First-principles data

CaAg8Bi3 (P3m1) by r²SCAN -> Fermi-level density of states g(E_F) in the presence of SOC 0.28 per eV per atom
MnSeO4·5H2O (P-1) by r2SCAN+U+rVV10 -> electron occupation of the 3d subshell per manganese atom 5.1, barycentre of the filled part of the Mn 3d band referenced to the valence band edge E_v -2.03 eV, electron occupation of the 1s subshell per hydrogen atom 0.4, barycentre of the filled part of the H 1s band referenced to the valence band edge E_v -8.22 eV, electron occupation of the 4p subshell per selenium atom 1.4, barycentre of the filled part of the Se 4p band referenced to the valence band edge E_v -6.93 eV
H5O2BF4 (P21/c) by r2SCAN+rVV10 -> formation energy -1.90 eV atom⁻¹
C12H8N2O4Se (C2/c) by r2SCAN+rVV10 shifted to the HSE06 gap -> static refractive index n(0) 2.03, electronic part of the relative permittivity (ε_el) 4.13, optical constant n at 589 nm 2.32, long-wavelength birefringence 0.632, double refraction for 589 nm light 1.058, direct-transition absorption onset at α = 1 × 10⁴ cm⁻¹ 2.43 eV
AuAg2Sb (P4/mmm) by r²SCAN -> worst-axis ρ_0λ 11.9 ×10⁻¹⁶ Ω m²
Ba2Ti7O16 (R-3) by r²SCAN -> electric field gradient (EFG) V_zz at barium nuclei -14.3 ×10²¹ V/m², EFG asymmetry (Ba) 0.00, absolute value of the nuclear quadrupole coupling constant of barium 81.5 MHz, position of the highest-frequency peak in the barium NQR spectrum 40.7 MHz
Ti2LiO4 (C2/m) by r2SCAN+U -> d_NN(Ti–O) 1.80 Å, d_NN(Li–O) 2.00 Å
CaYNi4In2 (Pmm2) by r²SCAN -> reflectivity (450 nm) 52 %, reflectivity (550 nm) 56 %, reflectivity (633 nm) 60 %, reflectivity (650 nm) 59 %